Computed values

Formula, Space group, System, Theory, Remark, Result
bare Ta(110), -, "etch step SF6(g) → F (on 2 Ta) + 4 F (each on 3 Ta) + SF (on 4 Ta) (SF6 breaking its S-F bond), 1.23 nm² cell", r2SCAN+rVV10, -, "zero-point energy correction to the activation barrier, relative to the adsorbed state -0.07 eV; ZPVE correction to the saddle-point energy relative to isolated reactants -0.07 eV; zero-point energy correction to the pre-reaction adsorption energy 0 eV; zero-point vibrational energy correction to the reaction energy, separated reactants to product -0.20 eV"
amorphous SiO2 with 4.1 OH per nm², -, "band of the symmetric C-H stretch of CH3 bonded to C (2 modes per cell) at the reacting site after the step O-H* + SiMe3(NEt2) → O-SiMe2(NEt2)* + CH4, 1.5 nm² cell", PBEsol, "not checked against measurements; one small patch, and a learned potential made the glass; the product may have lower forms; rough, from few k-points", "infrared band strength per cell, summed over the two in-plane axes 18 km/mol"
aqueous cleavage of the Si-Si bond of Si(OH)3-SiH2PH2 (a cluster model of phosphorus-doped silicon) by HF, -, "3 added explicit waters, c(etchant) = 1 mol/L, along the associative path", B3LYP-D4/C-PCM, this method missed its lab check, Gibbs free energy at 25 °C of the upper point relative to the lower point (points taken from the ωB97M-V barrier) 87.9 kJ/mol
amorphous In-Zn-O with In:Zn = 2:1, -, "O atom (bonded to 3 In and 1 Zn; 3.58 Å from the defect) at interstitial H (charge -1; as a hydroxyl; nearest metals In at 2.4 Å, In at 2.7 Å, In at 2.7 Å, In at 2.8 Å and Zn at 2.8 Å)", HSE06 on r2SCAN geometries, "such values missed their lab check; a learned potential made the glass; the structure isn't a minimum in HSE06; it may ionize in a larger cell; metals trap two of the electrons, and in HSE06 such forms are almost never as stable as charge +1", ¹⁷O QCC (C_Q) -3.04 MHz
wurtzite GaN, #186, "Mg-Cd pair (Mg_Ga–Cd_Ga), charge 0, spin 1, about Cs symmetry, nucleus: Cd with 4 N at 2.12 to 2.21 Å, part of the defect, 2.21 Å from the atom with the most spin", r2SCAN on HSE06 geometries, -, net unpaired spin inside the atomic Voronoi polyhedron 0.072 electrons
"W(CO)5 + PH3 → WH(PH2)(CO)5 (gas phase, oxidative addition)", -, -, ωB97M-V//ωB97X-D3(BJ), "this method missed its lab check on transition metals' reaction enthalpies; a species has a lower, rearranged form", H(products) − H(reactants) at 298 K -60.5 kJ/mol; ΔGr at 1 bar and 100 °C -10.2 kJ/mol; ΔGr at 1 bar and 200 °C 3.4 kJ/mol; ΔGr at 1 bar and 300 °C 16.6 kJ/mol; ΔGr at 1 bar and 400 °C 29.7 kJ/mol
amorphous In-Zn-O with In:Zn = 1:5, -, "O atom (bonded to 4 Zn; 3.86 Å from the defect) at an O vacancy (charge +2; the missing O was bonded to 4 Zn; nearest metals Zn at 1.9 Å, Zn at 2.2 Å, Zn at 2.5 Å, Zn at 2.5 Å and Zn at 3.3 Å)", HSE06 on r2SCAN geometries, such values missed their lab check; a learned potential made the glass, ¹⁷O QCC (C_Q) 4.18 MHz
"hydroxylated α-Al2O3(0001), with 15.3 bridging OH per nm²", -, "band of the O-H stretch of hydrogen-bonded OH bonded to two Al and Zn (the higher in wavenumber of 2 such; one mode per cell) at the reacting site after the step O-SiMe3* + ZnEt2 → O-ZnEt* + SiMe3Et (earlier: SiMe3(NMe2) binds at O-H and loses NMe2 as HNMe2), 1.4 nm² cell", rev-vdW-DF2, such values missed their lab check in r2SCAN+rVV10; the product may have lower forms, vibrational frequency in the harmonic approximation 3430 cm⁻¹
RhAl, Pm-3m, "Y migration by the vacancy mechanism, on Rh's site, paired with a vacancy of Rh, rich limits set by the pure elements or spontaneous vacancies, ignoring other compounds", RPBE on r2SCAN geometries, the same calculation in r2SCAN missed its lab check; may not be converged with the cell's size; an upper bound; diffusion in real samples may be far faster, activation energy for diffusion including vacancy formation in the rhodium-rich limit 4.58 eV; activation energy for diffusion including vacancy formation in the aluminum-rich limit 2.99 eV
an O vacancy in amorphous In-Si oxide (In:Si = 14:1), -, mean over 10 sites with 4 In around the O site, HSE06, "a learned potential made the glass; not checked against measurements; the RPA puts such levels lower in energy; leaves out sites that trap nothing; some of its traps are shallow in r2SCAN, and may ionise in a larger cell", "+2/0 thermodynamic charge-state transition level below the conduction band minimum, one site for both charges -0.36 eV"
"Si2Cl6* ⟶ SiCl2SiCl3* + Cl* on a 5.1 nm⁻² F-precovered, Si-terminated PtSi(011) surface (b < a < c)", -, 1.58 nm² surface supercell, harmonic transition-state theory on RPBE//rev-vdW-DF2, "the layer rearranges into a higher form than its reference, and a lower one may exist; may be too fast, as any rise to the separated fragments isn't counted", "common logarithm of the reaction probability per surface collision from the gas phase at 300 °C, layer blocking not included -41.5"
Ta2C, #164, "interstitial O (O_i), p(H2O) = p(H2) = 1 bar, assuming no compound formation", r2SCAN, not checked against measurements, common logarithm of the equilibrium O-to-host atom ratio in solid solution at 100 °C -3.2; common logarithm of the equilibrium O-to-host atom ratio in solid solution at 400 °C -2.9; common logarithm of the equilibrium O-to-host atom ratio in solid solution at 800 °C -2.5
NiSi2, #225, diffusion of interstitial Li, r2SCAN, -, QTAIM (Bader) net atomic charge of Li at the saddle point 0.82 e; μ(Li) at the transition state 0 Bohr magnetons; relaxation volume at the saddle point 12.2 Å^3; minimum Li-Ni distance at the transition state 2.26 Å; minimum Li-Si distance at the transition state 2.29 Å
reaction AlH3(N(CH3)3)* → AlH2(N(CH3)3)* + H* on Al-terminated Al3Ta(110) precovered with 17.9 Ta per nm², -, 1.4 nm² surface supercell, RPBE//rev-vdW-DF2, "no saddle, as the path falls straight to the products", "barrier along the proposed path, relative to the gas-phase reactant -3.08 eV"
baddeleyite (ZrO2), -, "Ga-C pair (Ga_Zr–C_O), charge 0, spin 1/2, on the O site with 3 Zr at a mean 2.09 Å, about C1 symmetry, nucleus: Ga with 3 O at 1.86 to 1.99 Å and 1 C at 1.92 Å, part of the defect, 1.92 Å from the atom with the most spin", HSE06, this charge is never the stable one, e²qQ/h for ⁶⁹Ga -56.1 MHz; EFG asymmetry parameter η 0.41; net unpaired spin inside the atomic Voronoi polyhedron 0.006 electrons; l = 0 projected spin population in the atom's PAW sphere -0.008 electrons; l = 1 component of the spin population in the atom's PAW sphere -0.001 electrons; d-orbital spin population in the atom's PAW sphere 0.008 electrons
Ag substituting for Al at the (211) twin boundary of θ-CuAl2, -, 1.36 solute atoms/nm², r2SCAN, not checked against measurements; may include another fault beside the boundary, segregation energy from the same sort of site in bulk CuAl2 (negative if bound) at the most stable site -0.38 eV
half-cell reaction [Cu(C6H5O3)(H2O)4]⁺(aq) + e⁻ ⇌ [Cu(C6H5O3)(H2O)](aq) + 3 H2O in water, -, "ligand, in any protonation state: maltolate", r2SCAN-D4/SMD//B3LYP-D4 with no outer waters and a literature proton hydration energy, the same calculation in ωB97M-V/SMD missed its lab check; the method's mean absolute error on like measurements is 0.26 V, E°_red (vs. SHE) -0.11 V
"HfF4/HfSi(210) adsorption system (Si-terminated surface, crystal axes chosen so that b < c < a)", -, -, r2SCAN+rVV10//rev-vdW-DF2, the same calculation in rev-vdW-DF2 missed its lab check on binding energies, harmonic free energy of adsorption at 10 Pa and 200 °C -1.35 eV; harmonic free energy of adsorption at 10 Pa and 300 °C -1.08 eV; harmonic free energy of adsorption at 10 Pa and 400 °C -0.81 eV
amorphous Ga-Zn-O with Ga:Zn = 1:5, -, "Zn atom (bonded to 4 O; 3.30 Å from the defect) at interstitial H (charge +1; as a hydroxyl; nearest metals Ga at 2.5 Å, Zn at 2.6 Å, Zn at 2.9 Å, Zn at 2.9 Å and Zn at 3.0 Å)", HSE06 on r2SCAN geometries, such values missed their lab check; a learned potential made the glass, zinc-67 quadrupolar coupling C_Q -20.3 MHz
BeSe, #216, "tensile loading in the [111] direction, uniaxial stress state", r2SCAN, -, volume change at 13.8% tensile strain 10.8 %; volume change at 15% tensile strain 12.0 %
ScAl, Pm-3m, "dissolved Si, rich limits set by the pure elements or spontaneous vacancies, ignoring other compounds", optB86b-vdW on r2SCAN geometries, the same calculation in r2SCAN missed its lab check; this route is in doubt, "equilibrium Ea for Al-vacancy-assisted diffusion from the ground-state site, Sc-rich 2.75 eV; equilibrium activation energy for diffusion by the Al vacancy mechanism, relative to its most stable site (Al-rich limit) 3.70 eV"
amorphous 3:2:1 indium-gallium-zinc oxide, -, "O atom (bonded to 2 In and 2 Zn; 3.50 Å from the defect) at an O vacancy (charge +2; the missing O was bonded to 1 In, 1 Ga and 1 Zn; nearest metals Ga at 2.2 Å, In at 2.5 Å, Zn at 2.6 Å, In at 3.1 Å and Ga at 3.5 Å)", HSE06 on r2SCAN geometries, such values missed their lab check; a learned potential made the glass, ¹⁷O QCC (C_Q) 2.52 MHz
monoclinic HfO2, #14, "Sc-N pair (Sc_Hf–N_O), lowest-energy structure taken separately for each charge", HSE06, the spin is unsure; not checked against measurements, "P_min (q = +2, EF at VBM), lowest principal value of the elastic dipole tensor Pij (P > 0 for expansion) -3.5 eV; elastic dipole P_mid (intermediate eigenvalue, positive for outward expansion of the crystal), charge +2, EF = VBM 2.3 eV; largest eigenvalue of the defect force-dipole tensor at charge +2, with the Fermi level at the valence band edge (positive when the defect expands the lattice) 10.0 eV"
S/Ru(10-10) (single adatom), -, -, PBEsol, -, "closest Ru separation at the energetically most favourable adsorption site 2.32 Å; adatom z coordinate at its ground-state site, with the clean surface's topmost atom at z = 0 1.22 Å; Bader charge at the most stable site -0.46 e; absolute value of the Hirshfeld-projected spin moment on the adatom, most stable site 0.00 Bohr magnetons"
adsorbate-free InAs(110), -, "band of the antisymmetric N-C stretch of CH3 bonded to N (one mode per cell) at the reacting site after the step SiMe3(NMe2) → SiMe3* + NMe2*, 1.6 nm² supercell", rev-vdW-DF2, not checked against measurements; the product may have lower forms, IIR per cell (E ⊥ surface) 0.7 km/mol
reactant complex of the gas-phase protolysis Si(CH3)2(N(CH3)2)(OCH3) + CH3OH → Si(CH3)(N(CH3)2)(OCH3)2 + CH4, -, singlet state, r2SCAN-D4//ωB97X-D3(BJ), not checked against measurements, relative enthalpy at 298 K (vs. separated reactants) -25.6 kJ/mol
Ta4N5, #87, "Ge atom occupying a Ta lattice site (Ge_Ta), rich limits from the elemental reference phases or the onset of spontaneous vacancy formation, neglecting secondary compound phases", RPBE on r2SCAN geometries, not checked against measurements, dissolution energy of Ge from bulk Ge (Ta-rich) 4.44 eV; dissolution energy of Ge from bulk Ge (N-rich) 2.67 eV
elementary step CH3NC(CH3)NC* + * → CH2NC(CH3)NC* + H* on Co(0001), -, -, RPBE//rev-vdW-DF2, not checked against measurements, ΔE_rxn (species adsorbed separately) 0.43 eV
a Ga vacancy near the interface of SiO2 on the polar faces of Al0.25Ga0.75N, -, "5.8 Å into the Al0.25Ga0.75N from interface 1, the metal face, (0001), of Al0.25Ga0.75N against SiO2, at a site bonded to 4 N", TASK, one site in one model; the defect moves or rebonds away from this site; includes a wider rearrangement of the stack; not converged with the cell's size; an unsure charge correction; a broken-symmetry spin state; the same calculation in HSE06 missed its lab check, "effective electron correlation energy, U_eff, of the defect in charge state +2 -1.82 eV"
O vacancy with added 2 H near the interface of SiO2 on Si(001) (model 3), -, "within non-crystalline SiO2, 5.6 Å from interface no. 1", r2SCAN, one site in one model; a metastable level in HSE06; the passivant doesn't stay bonded at the defect; includes a wider rearrangement of the stack; its rebonding leaves an atom further out short of a bond; the defect moves or rebonds away from this site; the same calculation in HSE06 missed its lab check, energy of the +4/+3 charge transition level above the valence-band maximum of silicon 0.32 eV
unsupported (100) nanosheet comprising 6 cationic layers of orthorhombic Pca21-Hf0.5Zr0.5O2, -, "c as polar axis, alternating Hf and Zr planes, 1×2 cell, no passivation, 2 Lu for Hf with 1 O vacancy per cell of 51 Å², dopants in the top cation layer at the face lower in vacuum level before doping", PBEsol on r2SCAN+rVV10 geometries, the same calculation in r2SCAN+rVV10 missed its lab check; the doped film is only metastable; includes a rearrangement of a face with the dopants in the middle, "Lu segregation energy relative to the film centre, negative when favourable -0.300 eV per Lu"
F* on Si-terminated Mo3Si(110), -, "fluorine overlayer of 4.4 atoms/nm² (3 per cell), most loosely bound atom at its most stable binding site, others left adsorbed", rev-vdW-DF2, -, height h of F above the top atoms of the bare surface 1.74 Å; shortest d(F–Si) 1.64 Å; distance from F to its nearest F neighbor in the adlayer 3.68 Å; F Bader charge -0.84 e